binary-encounter-Bethe (BEB) theory on Hartree-Fock orbitals with an ωB97M-V threshold gives gaseous GeH(OH)2 (name: hydridodihydroxogermanium) (remark: not checked against measurements) an electron-impact total ionization cross section (TICS) at 10 eV of 0.152 Å², an electron-impact total ionization cross section (TICS) at 12 eV of 0.365 Å², an electron-impact total ionization cross section (TICS) at 15 eV of 0.830 Å², an electron-impact total ionization cross section (TICS) at 20 eV of 2.18 Å², an electron-impact total ionization cross section (TICS) at 30 eV of 4.38 Å² and an electron-impact total ionization cross section (TICS) at 50 eV of 6.29 Å².